{"formula": "CaMg2Sb2", "sg": "P-3m1", "case": "holes", "xc": "HSE06 + spin-orbit coupling", "peak relaxation-time-normalized power factor at 300 K with S at least 100 μV K⁻¹ in absolute value [×10¹⁰ W/(m K² s)]": 3.3}
{"formula": "Ag2GeS3", "sg": "Imm2", "case": "electron transport", "xc": "r2SCAN + spin-orbit coupling", "remark": "The undoped crystal's own electrons and holes change the coefficient by 10 μV/K or more up to 10¹⁸ per cm³ at 300 K, up to 10¹⁹ at 600 K and up to 10¹⁹ at 900 K, and the second set's often at heavier doping and lower temperature too. Those values hang on the gap, and on giving electrons and holes the same relaxation time. r2SCAN usually makes a gap too narrow. HSE06 gives these bands a gap of 0.80 eV", "maximum power factor per unit relaxation time (PF/τ) at 300 K [×10¹⁰ W/(m K² s)]": 9.6, "maximum power factor per unit relaxation time (PF/τ) at 600 K [×10¹⁰ W/(m K² s)]": 25, "maximum power factor per unit relaxation time (PF/τ) at 900 K [×10¹⁰ W/(m K² s)]": 39}
{"formula": "YGaI", "sg": "P-3m1", "case": "holes", "xc": "HSE06 + spin-orbit coupling", "maximum power factor per unit relaxation time (PF/τ) at 300 K [×10¹⁰ W/(m K² s)]": 0.74, "maximum power factor per unit relaxation time (PF/τ) at 600 K [×10¹⁰ W/(m K² s)]": 1.9, "maximum power factor per unit relaxation time (PF/τ) at 900 K [×10¹⁰ W/(m K² s)]": 1.1}
{"formula": "ordered SnSe0.5S0.5", "sg": "Pmn2_1", "case": "holes", "xc": "HSE06 + spin-orbit coupling", "maximum power factor per unit relaxation time (PF/τ) at 300 K [×10¹⁰ W/(m K² s)]": 9.4, "maximum power factor per unit relaxation time (PF/τ) at 600 K [×10¹⁰ W/(m K² s)]": 19, "maximum power factor per unit relaxation time (PF/τ) at 900 K [×10¹⁰ W/(m K² s)]": 31}